Computed values

When orthorhombic Br1 Cr1 S1 (#59) is calculated with r²SCAN+rVV10, the gap's change for 1% of stretch in the plane is -43 meV.